1. NbWS2Se2, neutral Se vacancy (next to 2 Nb and 1 W) in a sheet, relative to the pure elements, supercell of 36 atoms: PBEsol formation energy 2.48 eV
2. BaCl2 (#62), neutral Ba vacancy, Cl-rich environment, 24 atoms per supercell: PBEsol formation energy 0.93 eV
3. InGaO3 (#148), neutral Cu at an interstitial site, relative to the pure elements, supercell of 40 atoms: revPBE+D3(BJ) (remark: doubtful: it includes the strain energy of another functional's geometry) formation energy 3.80 eV
4. Hf5Ga3 (#193), neutral Hf vacancy (15-fold site), Ga-rich environment, 32 atoms per supercell: MACE-MPA-0 (machine-learned potential) formation energy 2.37 eV
5. ScZnInO4 (#160), neutral Zn vacancy, relative to the pure elements, supercell of 28 atoms: PBEsol formation energy 5.84 eV
6. Hf3ZnN (#63), neutral Zn interstitial, relative to the pure elements, supercell of 30 atoms: PBE formation energy 2.96 eV
7. Co3NiSi4 (#146), neutral Si vacancy (next to 6 Co, 1 Ni and 6 Si), relative to the pure elements, supercell of 32 atoms: RPBE (remark: doubtful: it includes the strain energy of another functional's geometry) formation energy 1.18 eV
8. α-cristobalite SiO2 (P41212), neutral O vacancy, 24-atom cell, Si-rich: SevenNet-l3i5 (machine-learned potential) formation energy 1.06 eV
9. Al2InGa3Sb6 (#8), neutral Sb on the Ga site (site 2 of 2), relative to the pure elements, supercell of 36 atoms: PBEsol formation energy 1.58 eV
10. CdZn5Se5Te (#8), neutral Se interstitial, relative to the pure elements, supercell of 36 atoms: LDA (remark: doubtful: it includes the strain energy of another functional's geometry) formation energy 1.56 eV
11. Hg2SeTe (R3m), neutral Hg vacancy (next to 3 Se and 1 Te), 28-atom cell, from the pure elements: PBE (remark: doubtful: it includes the strain energy of another functional's geometry) formation energy 1.01 eV
12. CoAl (#12), neutral Co on the Al site, Al-rich environment, 36 atoms per supercell: PBEsol formation energy 2.10 eV
13. fluorite-type CoSi2 (Fm-3m), neutral N interstitial, 48-atom cell, from the pure elements: r2SCAN formation energy 2.07 eV
14. Ba3HfPb2O9 (#123), neutral Hf on the Ba site (site 2 of 2), relative to the pure elements, supercell of 30 atoms: PBE formation energy 3.85 eV
15. ordered W0.75Mo0.25O3 (#75), neutral O vacancy (site 5 of 6), relative to the pure elements, supercell of 32 atoms: PBEsol formation energy 2.94 eV
16. Cd2HgS3 (#156), neutral Hg on the S site (site 1 of 6), relative to the pure elements, supercell of 36 atoms: PET-OMat-S (machine-learned potential) formation energy 1.61 eV
17. CSi7 (#38), neutral C vacancy, Si-rich environment, 32 atoms per supercell: PBEsol formation energy 2.43 eV
18. RuIr (#187), neutral Ir on the Ru site, Ru-rich environment, 36 atoms per supercell: MACE-MPA-0 (machine-learned potential) formation energy 0.13 eV
19. Sc2GaAlO6 (#146), neutral Sc vacancy (site 1 of 2), relative to the pure elements, supercell of 40 atoms: r2SCAN+D3(BJ) formation energy 13.69 eV
20. Ga2Al3P4As (#8), neutral Ga vacancy (next to 3 As and 1 P), relative to the pure elements, supercell of 30 atoms: r2SCAN (remark: doubtful: it includes the strain energy of another functional's geometry) formation energy 3.90 eV
21. zincblende InAs, neutral In on the As site, In-rich environment, 32 atoms per supercell: PBEsol formation energy 1.78 eV
22. PbCd2SeTe2 (#8), neutral Cd vacancy (site 4 of 4), relative to the pure elements, supercell of 36 atoms: SevenNet-l3i5+D3(BJ) (machine-learned potential) formation energy 1.06 eV
23. calcite-type GaBO3, neutral B vacancy, relative to the pure elements, supercell of 40 atoms: MACE-MPA-0 (machine-learned potential) formation energy 10.30 eV
24. ordered Sc0.75In0.25N (#166), neutral N vacancy (next to 6 Sc), relative to the pure elements, supercell of 32 atoms: PBE (remark: doubtful: it includes the strain energy of another functional's geometry) formation energy 4.27 eV
25. SnSi7 (P-43m), neutral Si vacancy (next to 3 Si and 1 Sn), 32-atom cell, Si-rich: PBE formation energy 2.32 eV
26. L12 Ag3In (Pm-3m), neutral In vacancy, 32-atom cell, In-rich: PBEsol (remark: doubtful: it includes the strain energy of another functional's geometry) formation energy 0.76 eV
27. ordered Si0.5Ge0.5 (#8), neutral Si vacancy (site 1 of 6), Si-rich environment, 36 atoms per supercell: optB86b-vdW (remark: doubtful: it includes the strain energy of another functional's geometry) formation energy 2.88 eV
28. Hg2ZnTe3 (#5), neutral Zn vacancy, relative to the pure elements, supercell of 24 atoms: r2SCAN+rVV10+SOC (remark: doubtful: it includes the strain energy of another functional's geometry) formation energy 1.62 eV
29. Ge11Si (#1), neutral Ge vacancy (site 7 of 11), Si-rich environment, 24 atoms per supercell: PET-MAD-S 1.6 (machine-learned potential) formation energy 2.59 eV
30. YPtBi (#216), neutral Bi vacancy, relative to the pure elements, supercell of 24 atoms: LDA (remark: doubtful: it includes the strain energy of another functional's geometry) formation energy 3.69 eV
31. Na2Ti2Sb2O (I4/mmm), neutral Na vacancy, 35-atom cell, from the pure elements: PET-OMAD-S (machine-learned potential) formation energy 0.84 eV
32. cubic Ca3PCl3, neutral P vacancy, relative to the pure elements, supercell of 28 atoms: PBE formation energy 4.29 eV